Simulation summary

compound; symmetry; case; functional; remark; substitution energy [eV]
orthorhombic copper germanium selenide; -; Au dopant on a Ge site, 1 in 5; rev-vdW-DF2; doubtful: it includes the strain energy of another functional's geometry; 0.86
Zr4VCN4; Cm; Hf substituting for Zr (site 4 of 4), 1 in 12; optB88-vdW; doubtful: it includes the strain energy of another functional's geometry; 0.09
CdGaInO4; Cm, no. 8; F dopant on an O site (next to 2 Cd, 1 Ga and 1 In), 1 in 16; MS-PBEl; doubtful: it includes the strain energy of another functional's geometry; -0.69
GaAlP2; C2/m; Ge substituting for P (next to 2 Al, 1 Ga and 1 P), 1 in 16; rev-vdW-DF2; doubtful: it includes the strain energy of another functional's geometry; 1.49
BaMg2P2; I4/mmm; Te substituting for P, 1 in 18; optB88-vdW; doubtful: it includes the strain energy of another functional's geometry; 0.43
Mo7Ta; R-3m, no. 166; W dopant on a Mo site (site 2 of 4), 1 in 28; PET-MAD-S 1.6 (machine-learned potential); -; 0.04
MoNbS8Ta2; Pmm2, no. 25; Br dopant on a S site (next to 2 Mo and 1 Ta), 1 in 16; r²SCAN+D3(BJ); -; -0.10
HfTi4NbN6; P3m1; Sn substituting for Ti (site 1 of 4), 1 in 16; r2SCAN; doubtful: the cell isn't fully relaxed; 7.21